Measurements on TiCl3 (P63/mcm) find a = 6.27, c = 5.82 Å (β, X-ray diffraction). Measurements on TiCl3 (hexagonal) find a density of 2.64 g/cm³ (298 K). We ran PBE+D3(BJ) on β-titanium trichloride and found that its density is 2.743 g/cm³, its mean distance to the nearest neighbour is 2.401 Å, its lattice constant a is 6.180 Å, its lattice constant c is 5.644 Å and its mean distance from the Ti site to its 6 nearest neighbours is 2.401 Å.